DFT results

Crystal, Space group, Method, Result
FeRhIrZn, F-43m, DFT (r2SCAN), first-neighbor distance r(Fe–Ir) 2.59 Å; first-neighbor distance r(Fe–Rh) 2.59 Å; first-neighbor distance r(Rh–Zn) 2.59 Å
TlOsTaO6, Cm, DFT (r2SCAN), first-neighbor distance r(Os–O) 1.81 Å; first-neighbor distance r(Ta–O) 1.87 Å; first-neighbor distance r(Tl–O) 2.62 Å
RhCu3Ga3, P63/m, DFT (r2SCAN), first-neighbor distance r(Cu–Ga) 2.53 Å; first-neighbor distance r(Rh–Ga) 2.65 Å
CePdHg, P-62m, DFT (r2SCAN), first-neighbor distance r(Pd–Hg) 2.84 Å; first-neighbor distance r(Ce–Pd) 3.10 Å
HgAsP, P-1, r²SCAN+rVV10, P–P nearest-neighbor distance 2.21 Å; first-neighbor distance r(As–P) 2.38 Å; Hg–Hg nearest-neighbor distance 2.78 Å
Ta2Mn3Ni, R-3m, DFT (r2SCAN), first-neighbor distance r(Mn–Ni) 2.44 Å; first-neighbor distance r(Ta–Mn) 2.87 Å
SrFe2Si2, I4/mmm, DFT (r2SCAN), first-neighbor distance r(Fe–Si) 2.32 Å; first-neighbor distance r(Sr–Si) 3.31 Å
CsBa2BiO5, Immm, DFT (r2SCAN), first-neighbor distance r(Bi–O) 2.11 Å; first-neighbor distance r(Ba–O) 2.60 Å; first-neighbor distance r(Cs–O) 3.30 Å
Li6CoBr6Cl2, R-3m, r²SCAN+U, first-neighbor distance r(Co–Br) 2.61 Å; first-neighbor distance r(Li–Br) 2.68 Å; first-neighbor distance r(Li–Cl) 2.68 Å
Sc8P4S3, C2/m, DFT (r2SCAN), first-neighbor distance r(Sc–P) 2.56 Å; first-neighbor distance r(Sc–S) 2.62 Å
Mn4Cu2Ga3, P-6m2, DFT (r2SCAN), first-neighbor distance r(Cu–Ga) 2.44 Å; first-neighbor distance r(Mn–Ga) 2.44 Å; Mn–Mn nearest-neighbor distance 2.67 Å
BiSc2WO8, Cmmm, DFT (r2SCAN), first-neighbor distance r(W–O) 1.92 Å; first-neighbor distance r(Sc–O) 2.08 Å; first-neighbor distance r(Bi–O) 2.13 Å
Y3NiZn, Fmmm, DFT (r2SCAN), Zn–Zn nearest-neighbor distance 2.42 Å; first-neighbor distance r(Y–Ni) 2.89 Å
CsMnPaSe4, P21/m, r²SCAN+rVV10, first-neighbor distance r(Mn–Se) 2.42 Å; first-neighbor distance r(Pa–Se) 2.77 Å; first-neighbor distance r(Cs–Se) 3.41 Å
Sr2CuPtO6, P21/c, r²SCAN+U, first-neighbor distance r(Cu–O) 1.94 Å; first-neighbor distance r(Pt–O) 1.95 Å; first-neighbor distance r(Sr–O) 2.47 Å
AlGe, P-1, DFT (r2SCAN), first-neighbor distance r(Al–Ge) 2.49 Å
Ba2Pt5B4, C2/m, DFT (r2SCAN), B–B nearest-neighbor distance 1.69 Å; first-neighbor distance r(Pt–B) 2.18 Å; first-neighbor distance r(Ba–B) 3.17 Å
SrCo2N2, Ibam, DFT (r2SCAN), first-neighbor distance r(Co–N) 1.76 Å; first-neighbor distance r(Sr–N) 2.78 Å
RbNdF4, Pnma, DFT (r2SCAN), first-neighbor distance r(Nd–F) 2.30 Å; first-neighbor distance r(Rb–F) 2.71 Å
Sr2NiPuO6, P21/c, r²SCAN+U, first-neighbor distance r(Ni–O) 2.06 Å; first-neighbor distance r(Pu–O) 2.06 Å; first-neighbor distance r(Sr–O) 2.54 Å
ordered BaAu3Ge0.5Si0.5, C2/m, DFT (r2SCAN), first-neighbor distance r(Au–Si) 2.44 Å; first-neighbor distance r(Au–Ge) 2.60 Å; first-neighbor distance r(Ba–Au) 3.55 Å
Mg3MnTe4, Pmn21, r²SCAN+rVV10, first-neighbor distance r(Mn–Te) 2.73 Å; first-neighbor distance r(Mg–Te) 2.78 Å
FeBe4Al, F-43m, DFT (r2SCAN), Be–Be nearest-neighbor distance 2.10 Å; first-neighbor distance r(Fe–Be) 2.49 Å; first-neighbor distance r(Be–Al) 2.50 Å
rhombohedral boron nitride, -, r²SCAN+rVV10, first-neighbor distance r(B–N) 1.44 Å
Sr2AuSn, P4/mmm, DFT (r2SCAN), first-neighbor distance r(Sr–Au) 3.42 Å; first-neighbor distance r(Sr–Sn) 3.42 Å
Ag2Au3Ga2, C2/m, DFT (r2SCAN), first-neighbor distance r(Au–Ga) 2.63 Å; first-neighbor distance r(Ag–Ga) 2.81 Å
Cr2MnSi, Immm, DFT (r2SCAN), Cr–Cr nearest-neighbor distance 2.41 Å; first-neighbor distance r(Mn–Si) 2.41 Å
La2CuAg3, Pmm2, DFT (r2SCAN), first-neighbor distance r(Cu–Ag) 2.63 Å; Ag–Ag nearest-neighbor distance 2.75 Å; first-neighbor distance r(La–Ag) 3.18 Å; first-neighbor distance r(La–Cu) 3.20 Å
Cs3RbMg2Br8, P-3m1, r²SCAN+rVV10, first-neighbor distance r(Mg–Br) 2.43 Å; first-neighbor distance r(Rb–Br) 3.18 Å; first-neighbor distance r(Cs–Br) 3.42 Å
RbMn3(CO3)4, R32, r²SCAN+U, first-neighbor distance r(C–O) 1.27 Å; first-neighbor distance r(Mn–O) 2.05 Å; first-neighbor distance r(Rb–O) 2.72 Å
Mg6PdAg3, P21/m, DFT (r2SCAN), first-neighbor distance r(Mg–Pd) 2.70 Å; first-neighbor distance r(Mg–Ag) 2.76 Å; Mg–Mg nearest-neighbor distance 2.91 Å
Li3ScPu2Te6, C2/m, r²SCAN+rVV10, first-neighbor distance r(Sc–Te) 2.96 Å; first-neighbor distance r(Li–Te) 2.98 Å; first-neighbor distance r(Pu–Te) 3.11 Å